formula  case  theory  remark  SD of E$_{form}$ over sites (charge state +1) [eV]
chlorine substituting for oxygen in amorphous gallium zinc oxide with Ga:Zn = 2:1  Fermi level at the conduction-band minimum, relative to ½Cl$_2$ and ½O$_2$  HSE06 (relaxed in HSE06)  a learned potential made the glass; not checked against measurements  0.55